Task: estimate the ωB97X-D3(BJ) result for the reaction of ZnCl2 with H2O2 to form Zn(OOH)Cl and HCl in the gas phase.
Answer: reacting Zn-Cl bond length in reactant 1 2.08 Å, Mayer bond order (MBO) of the reactive Zn–Cl bond in the first reactant 1.10, Hirshfeld atomic charge on zinc in reactant 1 0.56 e, reacting H-O bond distance in reactant 2 0.97 Å and Mayer's bond order for the reacting hydrogen-oxygen bond in the second-listed reactant 0.98

Task: estimate the ωB97X-D3(BJ) result for gaseous ZnCl(OH)⁺ (doublet, cation of: chloro(hydroxo)zinc).
Answer: Zn-Cl internuclear distance 2.036 Å, Zn-O internuclear distance 1.957 Å and Cl–Zn–O angle 179 deg

Task: estimate the ωB97X-D3(BJ) result for gaseous ZnCl(NEt2)⁺ (doublet, cation of: chloro(diethylamido)zinc).
Answer: Zn-Cl internuclear distance 2.053 Å, Zn-N internuclear distance 1.916 Å and Cl–Zn–N angle 180 deg

Q: What does ωB97X-D3(BJ) give for the gas-phase AlCl3 + Zn(C2H5)2 ligand-exchange product complex before dissociation into Al(C2H5)Cl2 and Zn(C2H5)Cl (singlet)?
A: The Zn-Cl bond distance (bond that forms during the reaction) is 2.32 Å and the Mayer bond order of the Zn–Cl bond formed in the reaction is 0.56.

Q: What does ωB97X-D3(BJ) give for the first-order saddle point along the gas-phase silylation pathway from ZnCl2 + SiHCl3 to Zn(SiCl3)Cl + HCl (singlet path)?
A: The breaking zinc–chlorine bond distance is 2.50 Å, the Mayer bond index of the breaking Zn···Cl bond is 0.39, the breaking hydrogen–silicon bond distance is 2.39 Å, the Mayer bond index of the breaking H···Si bond is 0.13, the r(Zn–Si) for the bond being formed is 2.91 Å and the Mayer bond order (MBO) of the Zn–Si bond being formed is 0.16.

Q: What does ωB97X-D3(BJ) give for gaseous ZnCl(OMe)⁻ (doublet, anion of: chloro(methoxo)zinc)?
A: The Zn-Cl internuclear distance is 2.304 Å, the Zn-O internuclear distance is 1.894 Å and the Cl–Zn–O angle is 115 deg.

Task: estimate the ωB97X-D3(BJ) result for the transition state of the gas-phase ligand exchange SiHCl3 + Zn(C2H5)2 → SiHCl2CH2CH3 + Zn(C2H5)Cl (singlet path).
Answer: r(Zn–Cl) for the bond being formed 2.59 Å and Mayer bond order (MBO) of the Zn–Cl bond being formed 0.26

Q: What does ωB97X-D3(BJ) give for the reactant complex (RC) for the ligand-exchange reaction WO2Cl2 + Zn(C2H5)2 → WO2(C2H5)Cl + Zn(C2H5)Cl in the gas phase (singlet)?
A: The Zn-Cl bond distance (bond that forms during the reaction) is 4.70 Å and the Mayer bond order of the Zn–Cl bond formed in the reaction is 0.00.

Q: What does ωB97X-D3(BJ) give for the reactant complex of the gas-phase ligand exchange WCl5 + Zn(C2H5)2 → W(C2H5)Cl4 + Zn(C2H5)Cl (doublet)?
A: The Zn-Cl bond distance (bond that forms during the reaction) is 2.94 Å and the Mayer bond order of the Zn–Cl bond formed in the reaction is 0.08.

Q: What does PBE0-D3(BJ) give for gaseous ZnCl2(OMe2)?
A: The central-atom-to-ligand Zn-Cl distance is 2.115 Å, the central-atom-to-ligand Zn-O distance is 2.093 Å, the IAO charge on the central Zn is 1.38 e and the Q_Bader of the central Zn is 1.17 e.